compound & theory & Mg-Cl distance (centre to ligand) [Å] & Mg-O distance (centre to ligand) [Å] & intrinsic atomic orbital charge on the central Mg [e] & Bader charge on the central Mg [e] \\
\hline
gaseous MgCl(OiPr) & PBE0-D3(BJ) & 2.176 & 1.752 & 1.68 & 1.73 \\